{"formula": "Co4Ru3", "sg": "I4/mmm, #139", "xc": "r2SCAN", "calculated Eg [eV]": 0.00}
{"formula": "yttrium(II) oxide", "sg": "R-3m, #166", "case": "element: Y", "xc": "r2SCAN", "mean screening shift of the Y 3d5/2 core level [eV]": 0.80}